Simulation summary

Task: estimate the DFT (r2SCAN) result for CoPdNi4 (space group Cmmm) (+1.5% biaxial strain in the (001) plane).
Answer: longest Co bond length in the first coordination shell 2.597 Å and (001) out-of-plane strain -0.892 %

Q: What does DFT (r2SCAN) give for Zr2NbCo2 (space group Immm) (+2.4% biaxial strain in the (001) plane)?
A: The longest Co bond length in the first coordination shell is 2.563 Å and the (001) out-of-plane strain is -2.209 %.

Task: estimate the DFT (r2SCAN) result for Mo2RhCo (space group Pmmm) (+3.6% uniaxial strain along [001]).
Answer: longest Co bond length in the first coordination shell 2.774 Å and mean ε_trans -0.841 %

Q: What does DFT (r2SCAN) give for Y3LuCo4 (space group Cm) (at 2.5 GPa)?
A: The longest Co bond length in the first coordination shell is 2.198 Å and the relative change in volume ΔV/V0 is -3.002 %.

Q: What does DFT (r2SCAN) give for LaYRu2Co2B4 (space group C222) (+1.5% uniaxial strain along [100])?
A: The longest Co bond length in the first coordination shell is 2.056 Å and the mean ε_trans is -0.323 %.

Q: What does DFT (r2SCAN) give for WMoIrCo (space group Pmmm)?
A: The longest Co bond length in the first coordination shell is 2.702 Å.

Q: What does DFT (r2SCAN) give for La2CoRh2Ni (space group C2/m) (+0.8% uniaxial strain along [010])?
A: The longest Co bond length in the first coordination shell is 2.639 Å and the mean ε_trans is -0.294 %.

Task: estimate the DFT (r2SCAN) result for Zr2CoSi2 (space group C2/m) (+1.6% uniaxial strain along [010]).
Answer: longest Co bond length in the first coordination shell 2.396 Å and mean ε_trans -0.483 %

Q: What does DFT (r2SCAN) give for Co4AlIn2Ge (space group Pmmm) (+4.5% biaxial strain in the (001) plane)?
A: The longest Co bond length in the first coordination shell is 3.137 Å and the (001) out-of-plane strain is -3.313 %.

Q: What does DFT (r2SCAN) give for MoCo2 (space group Immm) (+3% biaxial strain in the (001) plane)?
A: The longest Co bond length in the first coordination shell is 2.674 Å and the (001) out-of-plane strain is -1.791 %.

Task: estimate the DFT (PBEsol) result for Nb10CoRh (space group C2/m) (-1.5% biaxial strain in the (100) plane).
Answer: longest Co bond length in the first coordination shell 2.802 Å and (100) out-of-plane strain 1.676 %